First-principles data

When L21 Ag₂InPr is calculated with r²SCAN, the states at the Fermi level is 0.32 per eV per atom.

When CuAu3Al in C2/m is calculated with r²SCAN, the permittivity at 633 nm (ε1) is -14 and the permittivity at 633 nm (ε2) is 9.5.

When PbCu(CO3)2 in P-1 is calculated with r²SCAN, the calculated band gap is 1.49 eV.

We ran r²SCAN on the Mössbauer signal from 151Eu nuclei in CsEuF₆Rb₂ in No. 12 and found that its isomer shift against EuF3 (Eu) is 2.3 mm/s.

When CrTc₅Ti₄ in No. 123 is calculated with r²SCAN, the interband ε2 (3 eV) is 29 and the interband ε2 (5 eV) is 14.

We ran r²SCAN on Ca2NpTaN5 in Cmc21 and found that its net moment is 0.00 μB per atom.

When Ba₁₁Bi₁₀ in No. 139 is calculated with r²SCAN+rVV10, the density is 6.92 g/cm³.

When Bi₅Ca₂Sr₅ in No. 12 is calculated with r²SCAN+rVV10, the field gradient Vzz (Ca) is 1.43 ×10²¹ V/m², the field gradient's asymmetry (Ca) is 0.86, the quadrupole coupling size (Ca) is 1.41 MHz and the highest NQR line (Ca) is 0.278 MHz.

When Al₅Co₆Nb in No. 65 is calculated with r²SCAN, the electrons per atom (filled shells, Nb 4d) is 4.3, the band centre from the Fermi level (filled shells, Nb 4d) is -3.49 eV, the electrons per atom (filled shells, Co 3d) is 8.0, the band centre from the Fermi level (filled shells, Co 3d) is -2.26 eV, the electrons per atom (filled shells, Al 3p) is 2.4 and the band centre from the Fermi level (filled shells, Al 3p) is -4.25 eV.

When AuFrH₂ in No. 166 is calculated with r²SCAN+rVV10, the nearest neighbours (Au–H) is 1.64 Å and the nearest neighbours (Fr–H) is 3.07 Å.

When C₈H₁₆O₄ in No. 79 is calculated with r²SCAN+rVV10, the hole mass (in the ab plane) is 14 m_e and the hole mass (along c) is 0.69 m_e.

When LiBiSnTe3 in P3m1 is calculated with r²SCAN+rVV10, the electron mass (in the ab plane) is 0.18 m_e and the electron mass (along c) is 0.70 m_e.